Computed values

formula  space group  functional  formation energy from the elements [eV per atom]
ordered Mg<sub>0.5</sub>Cd<sub>0.5</sub>Se<sub>0.25</sub>S<sub>0.75</sub>  Pmm2  DFT-LDA  -1.02